Simulation summary

Task: estimate the ωB97M-V//r2SCAN+rVV10 result for the reaction [C6H5O3P]H* + MoO2Cl2 → [C6H5O3P]MoO2Cl* + HCl at a full inhibitor layer of phenylphosphonic acid (bound by PhPO3H2 + OH* → PC6H6O3* + H2O; 3.4 per nm²) on OH-terminated amorphous SiO2 (4.1 OH nm⁻²) (1.45 nm² supercell) (remark: not checked against measurements; one patch of a glass that a learned potential made; the slab has a lower form).
Answer: transition-state energy relative to the separated reactants -0.04 eV, surface reaction barrier starting from the adsorbed state 1.22 eV and ΔE_rxn (separated reactants → separated products) -0.58 eV